Calculated properties

In3GaS4 (space group Cm)
functional: r²SCAN
mass density: 4.30 g/cm3
decomposition energy ΔE_d (compound minus competing phases): 13 meV/atom
cohesion energy: 3.44 eV atom⁻¹

CsNO3 (space group Pmmn)
functional: r²SCAN
net magnetic moment μ: 0.0 μ_B/atom

Sr2NiFeO6 (space group P4/mmm)
functional: r²SCAN
cell volume per atom: 11 Å³ per atom

CdMnVO4 (space group Imma), transition: Curie
functional: r2SCAN+U fit to orders, mean field
T_C^MFA (total-energy mapping): 187 K